amorphous Ge₃₂S₄₈Te₂₀
functional: r2SCAN+rVV10
remark: a learned potential made the glass; this method failed its lab check; its conductivities tend to be low
Allen-Feldman thermal conductivity (600 K): 0.175 W/(m K)

amorphous Ga61Sn29Hf10 oxide
functional: r2SCAN+rVV10
remark: a learned potential made the glass; this method failed its lab check; its conductivities tend to be low
Allen-Feldman thermal conductivity (600 K): 0.976 W/(m K)

amorphous Ta₀.₃₆Al₀.₃₅Hf₀.₂₉O₂.₀₀₅
functional: r2SCAN+rVV10
remark: a learned potential made the glass; this method failed its lab check; its conductivities tend to be low
Allen-Feldman thermal conductivity (100 K): 0.353 W/(m K)
Allen-Feldman thermal conductivity (150 K): 0.500 W/(m K)
Allen-Feldman thermal conductivity (200 K): 0.613 W/(m K)
Allen-Feldman thermal conductivity (250 K): 0.698 W/(m K)
Allen-Feldman thermal conductivity (400 K): 0.843 W/(m K)
Allen-Feldman thermal conductivity (500 K): 0.891 W/(m K)

amorphous Zr₀.₇Al₀.₃O₁.₈₅
functional: r2SCAN+rVV10
remark: a learned potential made the glass; this method failed its lab check; its conductivities tend to be low
Allen-Feldman thermal conductivity (100 K): 0.476 W/(m K)
Allen-Feldman thermal conductivity (150 K): 0.695 W/(m K)
Allen-Feldman thermal conductivity (200 K): 0.857 W/(m K)
Allen-Feldman thermal conductivity (250 K): 0.974 W/(m K)
Allen-Feldman thermal conductivity (400 K): 1.16 W/(m K)
Allen-Feldman thermal conductivity (500 K): 1.22 W/(m K)

amorphous Ge₁₃Sb₂₅Se₃₇Te₂₅
functional: r2SCAN+rVV10
remark: a learned potential made the glass; this method failed its lab check; its conductivities tend to be low
Allen-Feldman thermal conductivity (100 K): 0.133 W/(m K)
Allen-Feldman thermal conductivity (150 K): 0.140 W/(m K)
Allen-Feldman thermal conductivity (200 K): 0.142 W/(m K)
Allen-Feldman thermal conductivity (250 K): 0.143 W/(m K)
Allen-Feldman thermal conductivity (400 K): 0.145 W/(m K)
Allen-Feldman thermal conductivity (500 K): 0.145 W/(m K)

amorphous As₂₄Se₄₅Si₃₁
functional: r2SCAN+rVV10
remark: a learned potential made the glass; this method failed its lab check; its conductivities tend to be low
Allen-Feldman thermal conductivity (600 K): 0.175 W/(m K)

amorphous C₀.₅₈H₀.₄₂ (mass density 1.526 g cm⁻³)
functional: r2SCAN+rVV10
remark: a learned potential made the glass; this method failed its lab check; its conductivities tend to be low
Allen-Feldman thermal conductivity (100 K): 0.318 W/(m K)
Allen-Feldman thermal conductivity (150 K): 0.464 W/(m K)
Allen-Feldman thermal conductivity (200 K): 0.588 W/(m K)
Allen-Feldman thermal conductivity (250 K): 0.691 W/(m K)
Allen-Feldman thermal conductivity (400 K): 0.911 W/(m K)
Allen-Feldman thermal conductivity (500 K): 1.00 W/(m K)

amorphous Si₀.₄₂Al₀.₂₃Ba₀.₂₃Sr₀.₁₂OxNy (N/(N+O) = 0.44)
functional: r2SCAN+rVV10
remark: a learned potential made the glass; this method failed its lab check; its conductivities tend to be low
Allen-Feldman thermal conductivity (600 K): 0.761 W/(m K)

amorphous Si₀.₇₅La₀.₁₁Ba₀.₀₈K₀.₀₆O₁.₇₇₅
functional: r2SCAN+rVV10
remark: a learned potential made the glass; this method failed its lab check; its conductivities tend to be low
Allen-Feldman thermal conductivity (600 K): 0.823 W/(m K)

amorphous Zn80Sn12Hf8 oxide
functional: r2SCAN+rVV10
remark: a learned potential made the glass; this method failed its lab check; its conductivities tend to be low
Allen-Feldman thermal conductivity (600 K): 0.879 W/(m K)

amorphous As₂₆Ge₃₄Se₄₀
functional: r2SCAN+rVV10
remark: a learned potential made the glass; this method failed its lab check; its conductivities tend to be low
Allen-Feldman thermal conductivity (100 K): 0.160 W/(m K)
Allen-Feldman thermal conductivity (150 K): 0.172 W/(m K)
Allen-Feldman thermal conductivity (200 K): 0.177 W/(m K)
Allen-Feldman thermal conductivity (250 K): 0.179 W/(m K)
Allen-Feldman thermal conductivity (400 K): 0.182 W/(m K)
Allen-Feldman thermal conductivity (500 K): 0.183 W/(m K)

amorphous Al₀.₆₈Si₀.₃₂OxNy (N/(N+O) = 0.31)
functional: r2SCAN+rVV10
remark: a learned potential made the glass; this method failed its lab check; its conductivities tend to be low
Allen-Feldman thermal conductivity (600 K): 1.73 W/(m K)

amorphous Al94Si6 oxynitride with 28% N
functional: r2SCAN+rVV10
remark: a learned potential made the glass; this method failed its lab check; its conductivities tend to be low
Allen-Feldman thermal conductivity (100 K): 0.560 W/(m K)
Allen-Feldman thermal conductivity (150 K): 0.898 W/(m K)
Allen-Feldman thermal conductivity (200 K): 1.16 W/(m K)
Allen-Feldman thermal conductivity (250 K): 1.35 W/(m K)
Allen-Feldman thermal conductivity (400 K): 1.68 W/(m K)
Allen-Feldman thermal conductivity (500 K): 1.78 W/(m K)

amorphous Ge20Si12As5Se63
functional: r2SCAN+rVV10
remark: a learned potential made the glass; this method failed its lab check; its conductivities tend to be low
Allen-Feldman thermal conductivity (100 K): 0.135 W/(m K)
Allen-Feldman thermal conductivity (150 K): 0.145 W/(m K)
Allen-Feldman thermal conductivity (200 K): 0.149 W/(m K)
Allen-Feldman thermal conductivity (250 K): 0.151 W/(m K)
Allen-Feldman thermal conductivity (400 K): 0.154 W/(m K)
Allen-Feldman thermal conductivity (500 K): 0.155 W/(m K)

amorphous Si₀.₁₅C₀.₈₅ (mass density 2.106 g cm⁻³)
functional: r2SCAN+rVV10
remark: a learned potential made the glass; this method failed its lab check; its conductivities tend to be low
Allen-Feldman thermal conductivity (600 K): 1.63 W/(m K)

amorphous Zr₀.₈₁Ba₀.₁₉O₁.₈₁
functional: r2SCAN+rVV10
remark: a learned potential made the glass; this method failed its lab check; its conductivities tend to be low
Allen-Feldman thermal conductivity (100 K): 0.412 W/(m K)
Allen-Feldman thermal conductivity (150 K): 0.571 W/(m K)
Allen-Feldman thermal conductivity (200 K): 0.683 W/(m K)
Allen-Feldman thermal conductivity (250 K): 0.760 W/(m K)
Allen-Feldman thermal conductivity (400 K): 0.878 W/(m K)
Allen-Feldman thermal conductivity (500 K): 0.913 W/(m K)

amorphous Se₆₃Si₃₇
functional: r2SCAN+rVV10
remark: a learned potential made the glass; this method failed its lab check; its conductivities tend to be low
Allen-Feldman thermal conductivity (600 K): 0.181 W/(m K)

amorphous Hf₀.₆₄Al₀.₃₆O₁.₈₂
functional: r2SCAN+rVV10
remark: a learned potential made the glass; this method failed its lab check; its conductivities tend to be low
Allen-Feldman thermal conductivity (100 K): 0.382 W/(m K)
Allen-Feldman thermal conductivity (150 K): 0.552 W/(m K)
Allen-Feldman thermal conductivity (200 K): 0.687 W/(m K)
Allen-Feldman thermal conductivity (250 K): 0.789 W/(m K)
Allen-Feldman thermal conductivity (400 K): 0.962 W/(m K)
Allen-Feldman thermal conductivity (500 K): 1.02 W/(m K)

amorphous Ti65Zr35 oxide
functional: r2SCAN+rVV10
remark: a learned potential made the glass; this method failed its lab check; its conductivities tend to be low
Allen-Feldman thermal conductivity (600 K): 1.35 W/(m K)

amorphous Ta62Nb24La14 oxide
functional: r2SCAN+rVV10
remark: a learned potential made the glass; this method failed its lab check; its conductivities tend to be low
Allen-Feldman thermal conductivity (600 K): 0.804 W/(m K)

amorphous Ge₅S₅Sb₃₄Se₅₆
functional: r2SCAN+rVV10
remark: a learned potential made the glass; this method failed its lab check; its conductivities tend to be low
Allen-Feldman thermal conductivity (600 K): 0.169 W/(m K)

amorphous Sn₀.₇₃Ga₀.₂₁Zr₀.₀₆O₁.₈₉₅
functional: r2SCAN+rVV10
remark: a learned potential made the glass; this method failed its lab check; its conductivities tend to be low
Allen-Feldman thermal conductivity (600 K): 1.01 W/(m K)

amorphous C57Si24B13H6 at 2.002 g/cm³
functional: r2SCAN+rVV10
remark: a learned potential made the glass; this method failed its lab check; its conductivities tend to be low
Allen-Feldman thermal conductivity (100 K): 0.365 W/(m K)
Allen-Feldman thermal conductivity (150 K): 0.565 W/(m K)
Allen-Feldman thermal conductivity (200 K): 0.714 W/(m K)
Allen-Feldman thermal conductivity (250 K): 0.821 W/(m K)
Allen-Feldman thermal conductivity (400 K): 0.997 W/(m K)
Allen-Feldman thermal conductivity (500 K): 1.05 W/(m K)

amorphous Zn₀.₆₇Ga₀.₃₃O₁.₁₆₅
functional: r2SCAN+rVV10
remark: a learned potential made the glass; this method failed its lab check; its conductivities tend to be low
Allen-Feldman thermal conductivity (600 K): 0.885 W/(m K)

amorphous Si₀.₄₉Al₀.₃₄Ca₀.₁₇O₁.₆₆
functional: r2SCAN+rVV10
remark: a learned potential made the glass; this method failed its lab check; its conductivities tend to be low
Allen-Feldman thermal conductivity (100 K): 0.465 W/(m K)
Allen-Feldman thermal conductivity (150 K): 0.656 W/(m K)
Allen-Feldman thermal conductivity (200 K): 0.787 W/(m K)
Allen-Feldman thermal conductivity (250 K): 0.881 W/(m K)
Allen-Feldman thermal conductivity (400 K): 1.04 W/(m K)
Allen-Feldman thermal conductivity (500 K): 1.10 W/(m K)

amorphous Si60H40 at 2.170 g/cm³
functional: r2SCAN+rVV10
remark: a learned potential made the glass; this method failed its lab check; its conductivities tend to be low
Allen-Feldman thermal conductivity (100 K): 0.355 W/(m K)
Allen-Feldman thermal conductivity (150 K): 0.454 W/(m K)
Allen-Feldman thermal conductivity (200 K): 0.518 W/(m K)
Allen-Feldman thermal conductivity (250 K): 0.561 W/(m K)
Allen-Feldman thermal conductivity (400 K): 0.625 W/(m K)
Allen-Feldman thermal conductivity (500 K): 0.644 W/(m K)

amorphous Al₀.₅₇Bi₀.₄₃O₁.₅
functional: r2SCAN+rVV10
remark: a learned potential made the glass; this method failed its lab check; its conductivities tend to be low
Allen-Feldman thermal conductivity (600 K): 0.801 W/(m K)

amorphous Hf₀.₆₅Ba₀.₃₅OxNy (N/(N+O) = 0.31)
functional: r2SCAN+rVV10
remark: a learned potential made the glass; this method failed its lab check; its conductivities tend to be low
Allen-Feldman thermal conductivity (600 K): 0.642 W/(m K)

amorphous P₁₂Se₈₈
functional: r2SCAN+rVV10
remark: a learned potential made the glass; this method failed its lab check; its conductivities tend to be low
Allen-Feldman thermal conductivity (600 K): 0.128 W/(m K)

amorphous S₃₆Sb₄₀Te₂₄
functional: r2SCAN+rVV10
remark: a learned potential made the glass; this method failed its lab check; its conductivities tend to be low
Allen-Feldman thermal conductivity (600 K): 0.182 W/(m K)

amorphous Ti₀.₅₁Nb₀.₃₅Ta₀.₁₄O₂.₂₄₅
functional: r2SCAN+rVV10
remark: a learned potential made the glass; this method failed its lab check; its conductivities tend to be low
Allen-Feldman thermal conductivity (100 K): 0.426 W/(m K)
Allen-Feldman thermal conductivity (150 K): 0.604 W/(m K)
Allen-Feldman thermal conductivity (200 K): 0.732 W/(m K)
Allen-Feldman thermal conductivity (250 K): 0.825 W/(m K)
Allen-Feldman thermal conductivity (400 K): 0.980 W/(m K)
Allen-Feldman thermal conductivity (500 K): 1.03 W/(m K)

amorphous La₀.₅₄Y₀.₂₄Al₀.₂₂OxNy (N/(N+O) = 0.39)
functional: r2SCAN+rVV10
remark: a learned potential made the glass; this method failed its lab check; its conductivities tend to be low
Allen-Feldman thermal conductivity (100 K): 0.396 W/(m K)
Allen-Feldman thermal conductivity (150 K): 0.530 W/(m K)
Allen-Feldman thermal conductivity (200 K): 0.620 W/(m K)
Allen-Feldman thermal conductivity (250 K): 0.681 W/(m K)
Allen-Feldman thermal conductivity (400 K): 0.770 W/(m K)
Allen-Feldman thermal conductivity (500 K): 0.796 W/(m K)